{"compound": "Nb2Ga3", "space_group": "Cmcm", "method": "PBEsol", "density of states within about 0.2 eV of the Fermi level [states/eV per atom]": 0.479}
{"compound": "Ru3Ge", "space_group": "P63/mmc", "method": "r2SCAN", "density of states within about 0.2 eV of the Fermi level [states/eV per atom]": 1.434}
{"compound": "Pb2ZnSnTe4", "space_group": "P2/m", "method": "r2SCAN", "density of states within about 0.2 eV of the Fermi level [states/eV per atom]": 0.124}
{"compound": "In2AlAsSb2", "space_group": "F222", "method": "r2SCAN", "density of states within about 0.2 eV of the Fermi level [states/eV per atom]": 0.373}
{"compound": "Sc6PtTe2", "space_group": "P-62m", "method": "r²SCAN+SOC", "density of states within about 0.2 eV of the Fermi level [states/eV per atom]": 1.088}
{"compound": "LaNiSn2", "space_group": "Cmcm", "system": "(001) biaxial strain, ε = +1.6%", "method": "optB88-vdW", "density of states within about 0.2 eV of the Fermi level [states/eV per atom]": 0.496}
{"compound": "Pt2Mo-type VNi2", "space_group": "Immm", "system": "+4.5% shear strain between [010] and [100]", "method": "LDA", "density of states within about 0.2 eV of the Fermi level [states/eV per atom]": 0.812, "mean Fermi velocity [10⁵ m/s]": 3.677, "energy relative to the unstrained cell [meV/atom]": 10.45, "shear stress [GPa]": 7.021}
{"compound": "Pd2InPb3", "space_group": "Fmm2", "method": "optB88-vdW", "density of states within about 0.2 eV of the Fermi level [states/eV per atom]": 0.400}
{"compound": "ZrNbI6", "space_group": "P-31m", "system": "same cell size and shape as ZrVI6", "method": "LDA", "remark": "doubtful: a missing or small moment may come from starting with too little spin, or none", "density of states within about 0.2 eV of the Fermi level [states/eV per atom]": 1.315}
{"compound": "Rh2Pt5", "space_group": "C2/m", "system": "-1% uniaxial strain along [100]", "method": "r2SCAN", "density of states within about 0.2 eV of the Fermi level [states/eV per atom]": 1.773, "energy relative to the unstrained cell [meV/atom]": 0.976, "uniaxial stress, positive in tension [GPa]": -2.230}
{"compound": "TiMn2", "space_group": "Fd-3m", "system": "moments at tetrahedral angles", "method": "LDA", "density of states within about 0.2 eV of the Fermi level [states/eV per atom]": 1.619, "largest spin moment on one atom [μB]": 0.000}
{"compound": "HfIr6Sn", "space_group": "P4/mmm", "method": "r2SCAN", "density of states within about 0.2 eV of the Fermi level [states/eV per atom]": 0.712}
{"compound": "Ba2HfTaO6", "space_group": "P4/mmm", "system": "-1% biaxial strain in the (110) plane", "method": "PBEsol", "density of states within about 0.2 eV of the Fermi level [states/eV per atom]": 0.223, "energy relative to the unstrained cell [meV/atom]": 3.863, "mean in-plane stress, positive in tension [GPa]": -4.252}
{"compound": "TaCu", "space_group": "Pm-3m", "method": "HSE06", "density of states within about 0.2 eV of the Fermi level [states/eV per atom]": 0.232}
{"compound": "ordered Ga1.5Al0.5NAs", "space_group": "Pm", "system": "(001) biaxial strain, ε = +1%", "method": "vdW-DF-cx", "density of states within about 0.2 eV of the Fermi level [states/eV per atom]": 0.029}
{"compound": "VCu3", "space_group": "Pm-3m", "system": "same cell size and shape as VIr3", "method": "r2SCAN", "density of states within about 0.2 eV of the Fermi level [states/eV per atom]": 0.492, "mean Fermi velocity [10⁵ m/s]": 4.184, "spin polarisation near the Fermi level [%]": 2.49, "largest spin moment on one atom [μB]": 2.460}